First-principles data

α-Al₂O₃ [#167], lanthanum atom occupying an aluminum lattice site paired with a carbon atom occupying an aluminum lattice site (La_Al–C_Al), charge -2, spin 1/2, about C1 symmetry, nucleus: Al with 6 O at 1.78 to 2.05 Å, 2.8 Å from the atom with the most spin by HSE (remark: the isotropic part lacks core polarization) => smallest-magnitude principal value of the ²⁷Al hyperfine tensor 32.4 MHz, intermediate-magnitude principal component of A(²⁷Al) 33.0 MHz, principal ²⁷Al hyperfine coupling of largest magnitude 41.4 MHz
surface reaction Rh(acac)(CO)₂* -> Rh(CO)₂* + acac* on the (211) surface of Rh precovered with 5.6 CH₃ per nm², 1.78 nm² cell, acac: acetylacetonate by harmonic transition-state theory on rev-vdW-DF2 (remark: this method missed its lab check on clean surfaces' barriers; may be too fast, as any rise to the separated fragments isn't counted) => log10 k_fwd (s⁻¹) at 200 °C 9.0, log10 k_fwd (s⁻¹) at 300 °C 9.6, log10 k_fwd (s⁻¹) at 400 °C 10.0, base-10 logarithm of the reaction probability per incident gas molecule at 300 °C, if not blocked by the layer 0.0
second transition state for H₃PO₄-assisted hydrolysis of the Si–Ge bond in the SiGe cluster model SiH₃-GeH₃ in aqueous solution, 3 further explicit waters, etchant at 1 mol/L, direct path with no adduct; at this point: 2 H transfers by ωB97M-V/SMD//B3LYP-D4 => IAO charge on the central Si atom 1.01 e, charge of the departing Ge atom in the intrinsic atomic orbital basis -0.16 e
(0001)-oriented β-Si₃N₄ with surface concentrations of 6.0 × 10¹⁴ NH₂/cm² and 6.0 × 10¹⁴ NH/cm², Mo atom (in a molecule with no bond to the surface; bonded to 4 N) of intact adsorbed Mo(NtBu)2(NMe2)2, coverage 0.67 per nm² by HSE06 ΔSCF on r²SCAN+rVV10 geometries (remark: not checked against measurements; less sure for a transition metal in a compound) => core-level Mo 3d5/2 binding-energy shift (relative to Mo bonded to 4 N in gaseous Mo(NtBu)2(NMe2)2) -0.50 eV
N1 Ti2 [#136], vacancy-mediated scandium diffusion, on Ti's site, paired with a vacancy of Ti by r²SCAN (remark: not checked against measurements; activation energies built on it missed their lab check) => barrier to long-range 3D migration 2.41 eV, highest transition-state energy among the impurity hops, referenced to the ground-state impurity–vacancy complex 1.70 eV
one Zr atom on free-standing monolayer 1H-WS2 with two neighbouring S vacancies in the upper face, where it lands from below by r²SCAN+rVV10 => atoms-in-molecules (AIM) charge on Zr 1.36 e, site-projected moment of Zr (Hirshfeld scheme) 1.59 Bohr magnetons, total spin moment of the cell 2 Bohr magnetons, closest Zr–S distance 2.47 Å, closest Zr–W distance 3.17 Å
m-HfO₂(1̄11) (clean), reaction ZrCp(NMe2)3 → Zr(C5H5)(NMe2)2* + NMe2* (dissociative adsorption), 1.31 nm² cell by RPBE//r²SCAN+rVV10 (remark: not checked against measurements) => energy of reaction, from isolated reactants to product 0.51 eV
Ti-decorated Σ3(112)/[11̄0] STGB in fcc-Ir, substituting for Ir, 5.52 solute atoms per nm² by LAK + Landauer transport (remark: the same calculation in r2SCAN missed its lab check on pure metals' clean boundaries; the solute hardly binds there; the solute's site lies off the boundary plane; may not be converged) => increase in resistance-area product over the clean boundary 0.397 fΩ m², specific resistance (resistance × area) 1.00 fΩ m², mean electron reflectance 66.3 %, Landauer conductance per unit cross-sectional area 0.6628 ×10¹⁵ S/m²